Task: estimate the DFT-LDA result for neutral antisite Cd on the Sb sublattice in AuCd₂SbTe₅ (P3m1) (supercell of 36 atoms).
Answer: electronic density of states near the Fermi level (within about 0.4 eV) 0.437 states/eV per atom

Q: What does r²SCAN give for a Si atom occupying an As lattice site in AsIn₃NSb (P3m1) (1 out of 4) (remark: doubtful)?
A: The electronic density of states near the Fermi level (within about 0.4 eV) is 0.217 states/eV per atom.

Q: What does r2SCAN+D3(BJ) give for Si4GeC3 (P-43m) (remark: doubtful)?
A: The electronic density of states near the Fermi level (within about 0.4 eV) is 0.087 states/eV per atom.

Q: What does optB88-vdW give for the neutral Se vacancy in a sheet of NbSe₂ (+2.4% in-plane biaxial strain, 36-atom supercell) (remark: doubtful)?
A: The electronic density of states near the Fermi level (within about 0.4 eV) is 0.562 states/eV per atom.

Task: estimate the DFT-LDA result for a Sn atom occupying an As lattice site in ordered Ta₀.₅Nb₀.₅As₀.₅P₀.₅ (Imm2) (20% Sn substitution).
Answer: electronic density of states near the Fermi level (within about 0.4 eV) 0.320 states/eV per atom

Task: estimate the GGA-PBE result for a B atom occupying a Si lattice site (next to 4 Si) in ordered Si₀.₅Sn₀.₅ (I4̄m2) (6.67% B substitution) (remark: doubtful).
Answer: electronic density of states near the Fermi level (within about 0.4 eV) 0.186 states/eV per atom

Task: estimate the GGA-PBEsol result for LaZnO2 (P4/mmm).
Answer: electronic density of states near the Fermi level (within about 0.4 eV) 0.253 states/eV per atom

Task: estimate the DFT-LDA result for S₄TaZr (P2/m).
Answer: electronic density of states near the Fermi level (within about 0.4 eV) 0.352 states/eV per atom

Q: What does PBE+D3(BJ) give for a Sc atom occupying a Mo lattice site in MoSe₄Ti (P6̄m2) (1 out of 4)?
A: The electronic density of states near the Fermi level (within about 0.4 eV) is 0.563 states/eV per atom.

Q: What does vdW-DF-cx give for a P atom occupying a S lattice site in MoS₂Se₂Ta (P6̄m2) (1 out of 8)?
A: The electronic density of states near the Fermi level (within about 0.4 eV) is 0.397 states/eV per atom.

Task: estimate the LAK result for Zn substituting for Pt (site 1 of 3) in Co3Pt2Al (P2/m) (25% Zn).
Answer: electronic density of states near the Fermi level (within about 0.4 eV) 0.503 states/eV per atom, spin polarisation in the vicinity of the Fermi level -44.08 %, M_tot per cell 12 Bohr magnetons and maximum site-projected spin moment 2.097 Bohr magnetons

Q: What does GGA-PBE give for Hg on a lattice site in hcp In (P6₃/mmc) (1 out of 36)?
A: The electronic density of states near the Fermi level (within about 0.4 eV) is 0.499 states/eV per atom.

Q: What does DFT-LDA give for neutral antisite Co on the Si sublattice in quaternary Heusler CoFeMnSi (supercell of 32 atoms) (remark: doubtful)?
A: The electronic density of states near the Fermi level (within about 0.4 eV) is 1.058 states/eV per atom and the M_tot per cell is 31.18 Bohr magnetons.

Task: estimate the LAK result for Co₅Fe₃ (Amm2).
Answer: electronic density of states near the Fermi level (within about 0.4 eV) 0.788 states/eV per atom, spin polarisation in the vicinity of the Fermi level -73.00 % and maximum site-projected spin moment 2.871 Bohr magnetons

Task: estimate the GGA-PBEsol result for the neutral S vacancy (site 2 of 2) in ordered SnS₁.₅Te₀.₅ (Ima2) (supercell of 24 atoms).
Answer: electronic density of states near the Fermi level (within about 0.4 eV) 0.196 states/eV per atom

Task: estimate the GGA-PBEsol result for the neutral Cu vacancy (site 2 of 2) in Cu₆IrRh (P6̄m2) (supercell of 24 atoms).
Answer: electronic density of states near the Fermi level (within about 0.4 eV) 0.858 states/eV per atom